Simulation summary

compound; space group; method; largest local magnetic moment (spin contribution) [μB]
Ba3Ir2CoO9; P6_3/mmc; r2SCAN; 2.810
CuIn2Al3O8; Cm; LDA; 0.001